DFT results

## Ga2 O8 Sb1 Ta1 in Cmmm, No. 65, neutral vacancy on the O sublattice (V_O) (next to 1 Ga, 1 Sb and 1 Ta), 24 atoms per supercell, pure elements as reference
DFT-HSE06 results
remark: doubtful: it includes the strain energy of another functional's geometry
energy of formation: 3.62 eV

## Ba1 In1 O6 Te1 in P312, No. 149
MACE-MPA-0 (machine-learned potential) results
lowest optical phonon frequency at Γ (imaginary shown as negative): 58.68 cm-1

## C8 Ta5 V1 W2 in Cm, No. 8, neutral vacancy on the C sublattice (v_C) (next to 2 Ta, 2 V and 2 W), 48 atoms per supercell, pure elements as reference
DFT-r2SCAN results
energy of formation: 0.01 eV

## CsRb4Br5 in Immm, Ba substituting for Rb (site 2 of 2), 1 in 12
DFT-r2SCAN results
unit cell dimension a: 4.987 Å
b: 7.064 Å
lattice parameter c: 24.95 Å
mean dopant-site bond length (CN = 6): 3.272 Å
change in cell volume per atom: 2.078 %

## SrZn2Al5 in Immm, (010) surface, 11.0 Å film
DFT-r2SCAN results
workfunction: 4.14 eV

## Ge3 Hf1 Pt4 Sr2 in C222, No. 21, substitutional Au impurity at the Pt site (Au_Pt) (site 1 of 3), 1-in-12 replacement
SevenNet-l3i5 (machine-learned potential) results
ΔE_sub: 0.67 eV

## Pt1 Se4 Sn1 in P-3m1, No. 164
rev-vdW-DF2 results
density of states within about 0.4 eV of the Fermi energy: 0.218 states/eV per atom

## Au2 Nb1 in P6/mmm, No. 191, substitutional Sn impurity at the Au site (Sn_Au), 1-in-18 replacement
DFT-r2SCAN results
remark: doubtful
ΔE_sub: 1.06 eV

## Co6 Ir1 Ni1 in P-6m2, No. 187, neutral vacancy on the Co sublattice (V_Co) (site 2 of 2), 24 atoms per supercell, pure elements as reference
optB88-vdW results
remark: doubtful: it includes the strain energy of another functional's geometry
energy of formation: 1.75 eV

## In6 Y1 in P4/nbm, No. 125
TASK results
density of states within about 0.4 eV of the Fermi energy: 0.212 states/eV per atom

## Be1 Te4 Zn3 in I-42m, No. 121, (100)-oriented surface, film thickness 11.9 Å
r2SCAN+D3(BJ) results
ionisation energy: 5.69 eV

## C2 F1 Sc4 in R-3m, No. 166
SevenNet-l3i5 (machine-learned potential) results
lowest optical phonon frequency at Γ (imaginary shown as negative): 58.94 cm-1

## CrB-type NiB, substitutional S impurity at the B site (S_B), 1-in-12 replacement
r2SCAN+rVV10 results
density of states within about 0.4 eV of the Fermi energy: 0.377 states/eV per atom

## Li1 Ni2 Si1, (110) slab, ~10 Å thick, outermost Li replaced by Cu
DFT-r2SCAN results
workfunction: 5.01 eV

## Cl1 Cu1 I1 in P-1, No. 2, (100)-oriented surface, film thickness 16.2 Å
DFT-HSE06 results
density of states within about 0.2 eV of the Fermi energy: 0.571 states/eV per atom

## Cd1 Hg2 Se4 Sn1 in Pmn21, No. 31
DFT-r2SCAN results
formation energy per atom: -0.33 eV per atom

## ZnTe in P6422
DFT-r2SCAN results
calculated largest eigenvalue gap in the neighborhood of the Fermi level: 0.988 eV
calculated energy gap between occupied and unoccupied states: 0.988 eV
experimental value: ZnTe (F-43m): band gap = 2.26 eV (bulk)

## Nb5W3 in P4/mmm, (110) surface, 11.4 Å film
DFT-r2SCAN results
surface energy σ: 2.67 J m-2

## Mo3VSe8 in P-6m2
DFT (LDA) results
density of states within about 0.4 eV of the Fermi energy: 0.199 states/eV per atom
degree of spin polarisation around EF: -9.42 %
largest local magnetic moment (spin contribution): 0.964 μB

## Al3 O6 Y1 in C2/c, No. 15, (100)-oriented surface, film thickness 9.6 Å
MACE-MPA-0+D3(BJ) (machine-learned potential) results
surface energy σ: 2.24 J m-2

## O2 Pb1 Pd1 in Imma, No. 74, neutral vacancy on the Pb sublattice (V_Pb), 32 atoms per supercell, pure elements as reference
DFT-r2SCAN results
energy of formation: 3.55 eV

## Al1 Au1 Ta2 in P4/mmm, No. 123, (110)-oriented surface, film thickness 6.0 Å
DFT (LDA) results
remark: doubtful: it includes the strain energy of another functional's geometry
surface energy σ: 2.55 J m-2

## Al4 As3 N1 in C2, No. 5, neutral N-on-As antisite defect (N_As) (site 1 of 2), simulation box of 48 atoms
DFT-PBEsol results
density of states within about 0.4 eV of the Fermi energy: 0.158 states/eV per atom

## Sc3 Y4 in I4/mmm, No. 139, (100)-oriented surface, film thickness 8.5 Å
DFT-r2SCAN results
calculated E_gap: 0.00 eV